Calculated properties

a free-standing (101) film of 6 cation layers cut from tetragonal (P42/nmc) HfO2, indexed on a 3.6 × 3.6 × 5.2 Å cell, bare, doped with 2 Y for Hf and 1 O vacancy per 45 Å² cell, dopants in the outermost cation layer
functional: r²SCAN+rVV10
remark: this method missed its lab check; the doped film is only metastable; the doped film is only metastable with the dopants in the middle
Y seg. energy vs. mid-slab position (favourable when negative): -0.721 eV per Y